Simulation summary

At the r2SCAN+rVV10 level, L21 Pd₂TiIn shows a modulus of elasticity in shear of 33 GPa and a Young's modulus of 93 GPa.
At the r²SCAN level, the La-Ir-Ga compound LaIr₂Ga₃ (space group P6/mmm, #191) shows a bulk modulus B0 of 141 GPa.
According to r2SCAN+rVV10, Cd₅Te₄Se (space group P3m1, #156) has a heat of formation of -0.55 eV atom⁻¹.
According to r²SCAN, the (112) surface of Be8GaSn7As16 (space group I-4) has an E_surf of 0.86 J m-2.
As measured, SiO2 (quartz, P3121) has a band gap of 9.0 eV (approximate). At the GW (G0W0 from r2SCAN) level, moganite (SiO₂) (start: r²SCAN) shows a theoretical VBM–CBM gap of 9.74 eV.
At the r²SCAN level, Tl (space group Fm-3m, #225) shows a heat of formation of 0.02 eV atom⁻¹.
According to r²SCAN, CaSeO₃ (space group P2₁/c, #14) has a net magnetic moment μ of 0.00 μ_B/atom.
According to r²SCAN, CuTi₆N₄ (copper titanium nitride) (space group Cmcm, #63) has a mass density of 5.55 g/cc, a ΔE vs. competing phases of 7 meV/atom, a cohesion energy of 6.17 eV atom⁻¹ and a density of states at the Fermi energy of 0.44 per eV per atom.
According to r²SCAN, NiF₃ (nickel fluoride) (space group R-3, #148) has a mass density of 4.52 g/cc, a ΔE vs. competing phases of -109 meV/atom and a cohesion energy of 3.77 eV atom⁻¹.
According to r²SCAN, the (11-20) face of Sr-Ag compound Sr₃Ag₂ (space group R-3, #148) has an E_surf of 0.50 J m-2.
According to r²SCAN, the (100) surface of Co3O4 (space group Fd-3m) (remark: may be polar) has an E_surf of 1.84 J m-2.
At the r2SCAN+U level, pyroxmangite (MnSiO₃) shows a crystal elongation from the Wulff construction of 1.53, a Wulff shape flatness of 1.368, a percentage of total facet area from the dominant form in the equilibrium morphology of 31 %, an area-averaged γ of the equilibrium crystal shape (ECS) of 0.97 J m-2 and a formation energy ΔEf for a 5 nm crystallite of -2.609 eV atom⁻¹.
According to GGA-PBEsol, the Th-Zr compound Th₃₁Zr (space group Pm-3m, #221) has a modulus of elasticity in shear of 43 GPa and a Young's modulus of 104 GPa.
According to r²SCAN, the (010) face of wurtzite-stannite Cu₂HgGeS₄ (space group Pmn2₁, #31) has a valence band maximum below the vacuum level of 5.24 eV.
According to r2SCAN+rVV10, Na2HfSi2O7 (space group P-1) has a mass density of 4.49 g/cc, a ΔE vs. competing phases of -14 meV/atom and a cohesion energy of 6.28 eV atom⁻¹.
At the r²SCAN level, KRu₂P₂ (potassium ruthenium phosphide) (space group I4/mmm, #139) shows a modulus of elasticity in shear of 35 GPa and a Young's modulus of 86 GPa.
According to r2SCAN+U+rVV10, tetragonal MoO₂ has a bulk modulus B0 of 250 GPa.
At the r2SCAN+rVV10 level, Ga₂ZrCl₆ (gallium zirconium chloride) (space group P2₁/c, #14) shows a mass density of 3.09 g/cc, a ΔE vs. competing phases of 42 meV/atom and a cohesion energy of 3.77 eV atom⁻¹.
At the r²SCAN level, the Ti-Ta compound Ti₃Ta (space group Fm-3m, #225) shows a mean atomic volume of 17.4 Å³/atom.
At the r²SCAN level, the Ti-Mo-Os compound Ti₈Mo₂Os (space group C2/m, #12) shows a mean atomic volume of 16.2 Å³/atom.
According to r2SCAN+rVV10, K₂AgNbS₄ (potassium silver niobium sulfide) (space group Fddd, #70) has a heat of formation of -1.16 eV atom⁻¹.
At the rev-vdW-DF2 level, ScSeI (space group Pmmn, #59) shows a mean atomic volume of 30.5 Å³/atom.
At the r2SCAN+rVV10 level, the (010) face of CrTe₁₆Se₇O₅₆ (space group Cm, #8) (no spin) shows an E_surf of 0.73 J m-2.
At the r2SCAN+U+rVV10 level, the (101) face of Fe₂WO₆ (iron tungsten oxide) (space group P4₂/mnm, #136) shows an E_surf of 1.28 J m-2.
At the r2SCAN+U level, Mn₇F₁₆ (manganese fluoride) (space group R-3, #148) shows a heat of formation of -2.86 eV atom⁻¹.
According to r²SCAN, a neutral O vacancy in double perovskite Ca2MnReO6 (space group P21/c) (O-rich) has a defect formation energy of 4.80 eV.
According to r²SCAN, the (10-10) face of La-Ir-Ga compound LaIr₃Ga₂ (space group P6/mmm, #191) has a WF of 3.54 eV.
According to r2SCANh, Ag2ZnSiO4 (space group Pc) has a heat of formation of -1.64 eV atom⁻¹.
At the r²SCAN level, YWN₂ (yttrium tungsten nitride) (space group C2/m, #12) shows a heat of formation of -1.04 eV atom⁻¹.
According to evGW0 from r2SCAN, Na₂MgCl₄ (sodium magnesium chloride) (space group Pbam, #55) has a smallest direct gap from eigenvalue self-consistent GW0 of 8.71 eV.
According to r²SCAN, Cr4Al (space group I4/mmm) has a mean atomic volume of 13.3 Å³/atom.
At the r²SCAN level, In₃₁TiO₃₂ (indium titanium oxide) (space group I4mm, #107) shows a bulk modulus B0 of 91 GPa.